formula	space group	method	average first-shell bond length around the Te site [Å]
InAlTe3	Cm	PBE+D3(BJ)	2.787
Cu6SeTe5	Cm	PBEsol	2.561
KNaH2Te2	Pm	PBE	1.688
BiSbTe3	Cm	PBE+D3(BJ)	3.052
Ni5Te8	C2/m	PBE	2.627